Simulation summary

| Formula | Symmetry | System | Theory | Result |
|---|---|---|---|---|
| VCo2 | Immm | - | BEEF-vdW | D(E) averaged from about 0.2 eV below to about 0.2 eV above EF 1.480 states/eV per atom; average vF 2.365 10⁵ m/s; spin polarisation in the vicinity of the Fermi level -38.04 %; highest spin moment of any atom 1.016 μB |
| TiPdNi4 | F-43m | -1.2% uniaxial strain along [001] | vdW-DF2 | D(E) averaged from about 0.2 eV below to about 0.2 eV above EF 1.156 states/eV per atom; E(ε) − E(0) 1.019 meV/atom; uniaxial stress (+ tensile, − compressive) -2.019 GPa |